tetragonal KCuH3 in I4/mcm, No. 140, -1.2% [110] uniaxial strain / DFT-PBEsol (remark: doubtful: the cells may differ in a second way, such as a distortion that only some of them made, so their differences needn't come from the stated change) / lowest zone-centre optic mode frequency (negative when imaginary): 80.16 1/cm
trigonal PbZnNCl in P3m1, No. 156 / PBE+D3(BJ) / lowest zone-centre optic mode frequency (negative when imaginary): 39.02 1/cm